Calculated properties

formula, symmetry, system, functional, result
SrCaSbI, Pmmm, -, PET-OMAD-S (machine-learned potential), lowest Γ-point phonon frequency excluding acoustic modes (imaginary reported as negative) 43.81 1/cm
VTaC2, I41/amd, -, PET-OMat-S (machine-learned potential), lowest Γ-point phonon frequency excluding acoustic modes (imaginary reported as negative) 118.3 1/cm
tetragonal SrNi2As2, #139, under biaxial strain of +1% in the (001) plane, PET-MAD-S 1.6 (machine-learned potential), lowest Γ-point phonon frequency excluding acoustic modes (imaginary reported as negative) -43.19 1/cm
tetragonal ordered PbTi0.5Hf0.5O3, #107, -, GGA-PBEsol, lowest Γ-point phonon frequency excluding acoustic modes (imaginary reported as negative) -34.21 1/cm; average high-frequency dielectric constant 6.907; directionally averaged long-wavelength refractive index 2.628; birefringence Δn (n_e − n_o) -0.055
hexagonal Ca3SiTe, #187, -, PET-OMat-S (machine-learned potential), lowest Γ-point phonon frequency excluding acoustic modes (imaginary reported as negative) 34.63 1/cm
orthorhombic La2BiAl3O9, #65, -, SevenNet-0 (machine-learned potential), lowest Γ-point phonon frequency excluding acoustic modes (imaginary reported as negative) -143.0 1/cm
Nb2O5, C2/m, -, PET-OMat-S (machine-learned potential), lowest Γ-point phonon frequency excluding acoustic modes (imaginary reported as negative) 71.66 1/cm
w-BN, P63mc, "-2.25% biaxial strain in the (0001) plane, other dimensions held", GGA-PBEsol, lowest Γ-point phonon frequency excluding acoustic modes (imaginary reported as negative) 472.3 1/cm
monoclinic Sn3WO8, #3, -, CHGNet 0.3.0 (machine-learned potential), lowest Γ-point phonon frequency excluding acoustic modes (imaginary reported as negative) 79.25 1/cm
cubic TaWCo4, #216, -, PET-OMat-S (machine-learned potential), lowest Γ-point phonon frequency excluding acoustic modes (imaginary reported as negative) -61.09 1/cm
trigonal Nb2CoCuSn2, #156, -, PET-OMat-S (machine-learned potential), lowest Γ-point phonon frequency excluding acoustic modes (imaginary reported as negative) 103.0 1/cm
monoclinic SbTaF8, #10, -, SevenNet-0+D3(BJ) (machine-learned potential), lowest Γ-point phonon frequency excluding acoustic modes (imaginary reported as negative) -122.0 1/cm
tetragonal SrLaInO4, #107, -, SevenNet-0 (machine-learned potential), lowest Γ-point phonon frequency excluding acoustic modes (imaginary reported as negative) -103.7 1/cm
rhombohedral Fe2AsBr, #166, -, PET-OMat-S (machine-learned potential), lowest Γ-point phonon frequency excluding acoustic modes (imaginary reported as negative) -70.68 1/cm
HgZnTe2, P3m1, on the lattice of CdZnTe2, GGA-PBE, lowest Γ-point phonon frequency excluding acoustic modes (imaginary reported as negative) 22.82 1/cm
Hf2Zr3CN4, R-3m, -, SevenNet-l3i5 (machine-learned potential), lowest Γ-point phonon frequency excluding acoustic modes (imaginary reported as negative) 80.36 1/cm